| Formula | Space group | System | Theory | Thermoelectric power (TEP) at 300 K with doping of 1e+18 per cubic centimetre [uV/K] | Thermoelectric power (TEP) at 300 K with doping of 1e+19 per cubic centimetre [uV/K] | Thermoelectric power (TEP) at 300 K with doping of 1e+20 per cubic centimetre [uV/K] | Thermoelectric power (TEP) at 300 K with doping of 1e+21 per cubic centimetre [uV/K] |
|---|---|---|---|---|---|---|---|
| Sr2YSbO6 | P21/c | electrons | HSE06 + SOC | -382 | -194 | -61 | -39 |